First-principles data

PBEsol predicts that trigonal Ca<sub>2</sub>PH in P-3m1, trigonal has a conduction-band effective mass of 0.71 m_e.